| crystal | case | theory | remark | result |
|---|---|---|---|---|
| interstitial O near the interfaces of Hf0.5Zr0.5O2 on an interfacial SiO2 layer on Si(001) | 0.7 Å into the amorphous SiO2 from interface 2, the first interface of SiO2 with Hf0.5Zr0.5O2, bonded to 1 Hf + 2 Zr at charge 0, bonded to 1 Hf + 2 Si at charge -2, Fermi level at the VBM of Si, against O2 molecules | r²SCAN | one site in one model; its depth differs with its charge; not checked against measurements | formation energy (charge -1) 0.96 eV; formation energy (charge -2) -2.08 eV |
| the gas-phase ligand exchange Hf(CH3)2I2 + Al(CH3)3 → Hf(CH3)3I + Al(CH3)2I | - | ωB97X-D3(BJ) | - | Hf-C distance (new bond in the first product) 2.20 Å; Hf-C Mayer bond order (new bond in the first product) 1.04; Hirshfeld charge on the Hf in the first product 0.70 e; Al-I distance (new bond in the second product) 2.47 Å; Al-I Mayer bond order (new bond in the second product) 1.13; Hirshfeld charge on the Al in the second product 0.53 e |